DFT results

We ran HSE06 on rhombohedral O3PbTi (No. 160) (keeping the PbHfO3 lattice) and found that its computed band gap is 3.88 eV. We ran r2SCAN on Tl2O2ClI (Pmm2) (+3.6% biaxial strain in the (001) plane, other dimensions held) (remark: doubtful: the gap is so narrow that the bands may be crossed or inverted) and found that its computed band gap is 0.14 eV. When monoclinic NaNiO2 (No. 14) is calculated with WC, the computed band gap is 0.00 eV. When tetragonal Ge3LaPt (No. 107) is calculated with HSE12s, the computed band gap is 0.00 eV. When tetragonal FeMnS2 (No. 115) is calculated with LDA, the computed band gap is 0.00 eV. We ran HSE06 on rhombohedral Ga2MgO6Zn2 (No. 160) and found that its computed band gap is 3.27 eV. We ran r2SCAN on tetragonal AlGaGe2Ta8 (No. 89) ((001) in-plane biaxial strain of +1.2%) and found that its computed band gap is 0.00 eV. When rhombohedral Mo2O3 (No. 167) (+0.5% uniaxial strain parallel to [11-20]) is calculated with PBEsol+DMFT, the computed band gap is 0.00 eV. We ran PBEsol on orthorhombic Mg6N6NbTa (No. 38) and found that its computed band gap is 0.00 eV. When orthorhombic CHf3Pb (No. 63) is calculated with HSE12s, the computed band gap is 0.00 eV. We ran HSE06 on cubic RhSn2 (No. 225) ((001) in-plane biaxial strain of -2%) and found that its computed band gap is 0.00 eV. Measurements on unstrained RhSn2 (C16, I4/mcm) find a band gap of 0 eV (a metal, no gap). We ran HSE06 on trigonal C3Hf2Mo (No. 156) and found that its computed band gap is 0.00 eV.